Calculated properties

crystal  symmetry  case  theory  remark  residual resistivity of one spin channel alone (spin parallel to the starting moments) [μΩ cm]  residual resistivity of one spin channel alone (spin antiparallel to the starting moments) [μΩ cm]
hexagonal Si2V  P6222, no. 180  Si lattice sites left vacant at random, 3.2 per 100 lattice sites, i.e. 5% of the Si sublattice, ferromagnetic initialization, static lattice, directionally averaged  r2SCAN + Kubo-Greenwood on PBEsol geometries  the host has few or slow carriers, so it may be off severalfold; some moments ended antiparallel, which may not be the lowest order; this functional tends to overestimate metals' moments  260  260
a-Co65Mo35  -  quenched from the melt, FM start, no thermal vibrations  r2SCAN + Kubo-Greenwood on PBEsol geometries  the same calculation in PBEsol missed its lab check on glasses; this functional tends to overestimate metals' moments; a learned potential made the glass  250  270
cubic AlSc  Pm-3m, no. 221  chemical (antisite) disorder, Bragg–Williams S = 0.00 (1 perfect order, 0 complete disorder), ferromagnetic initial moments, no thermal vibrations, orientationally averaged  PBEsol + Kubo-Greenwood  not checked against measurements; the lattice partly rebuilt itself on relaxing; a cell changed shape, which a film might not allow; relaxed without spin  340  340